[r2SCAN meta-GGA] Cu₁₂GeV₄S₁₆ in R3m, (213̄1) surface plane (remark: may be polar): surface energy per unit area = 0.37 J m⁻²